compound	system	theory	remark	result
a Si dangling bond (backed by two C and one N) with added Cl near the interface of nitrided SiO2 on 4H-SiC(11-20)	0.7 Å into the 4H-SiC from interface 1	r²SCAN	one site in one model; the site was built around H, so may be tight; a lower structure may be missing; includes a wider rearrangement of the stack; not checked against measurements	ΔE$_{r}$ for passivation at E$_{F}$ = (E$_{c}$ + E$_{v}$)/2 of 4H-SiC (atoms exchanged with Cl$_{2}$ molecules, negative = exothermic) -3.37 eV; passivation energy using HCl, liberating 1/2 H$_{2}$, negative when exothermic, with E$_{F}$ at gap centre of 4H-SiC -2.40 eV
As dangling bond backed by one each of As, Ga and In, with an Cl atom added, near the interface of Al$_{2}$O$_{3}$ on As-terminated In$_{0.5}$Ga$_{0.5}$As(001)	1.3 Å deep in In$_{0.5}$Ga$_{0.5}$As, measured from interface 2, its As-terminated (001) bottom face adjoining Al$_{2}$O$_{3}$	r²SCAN	one site in one model; the site was built around H, so may be tight; a lower structure may be missing; the passivant doesn't stay bonded at the defect; the defect moves or rebonds away from this site; not checked against measurements	passivation energy referenced to molecular Cl$_{2}$ (negative = exothermic, E$_{F}$ at mid-gap of In$_{0.5}$Ga$_{0.5}$As) -1.22 eV; reaction energy for defect + HCl → passivated defect + 1/2 H$_{2}$ (negative if exothermic), Fermi level at midgap of In$_{0.5}$Ga$_{0.5}$As -0.25 eV
an N vacancy with added Cl near the interface of Al2O3 on Al0.25Ga0.75N(0001)	1.5 Å into the Al0.25Ga0.75N from interface 1, the Ga face, (0001), of Al0.25Ga0.75N against Al2O3	HISS	one site in one model; the defect moves or rebonds away from this site; not checked against measurements	passivation energy referenced to molecular Cl$_{2}$ (negative = exothermic, E$_{F}$ at mid-gap of Al$_{0.25}$Ga$_{0.75}$N) -0.94 eV; reaction energy for defect + HCl → passivated defect + 1/2 H$_{2}$ (negative if exothermic), Fermi level at midgap of Al$_{0.25}$Ga$_{0.75}$N 0.08 eV